compound  system  functional  remark  defect level (+2/+1) above EV of a-In3GaZn2O8 [eV]
Al on In's site near the interface of amorphous Al2O3 on amorphous In3GaZn2O8  2.3 Å into the amorphous In3GaZn2O8 from interface 1, at a site bonded to 5 O  HISS  one site in one model; a metastable level in HSE06; involves a charge at which the stack's own anions bond to each other; the same calculation in HSE06 missed its lab check  1.73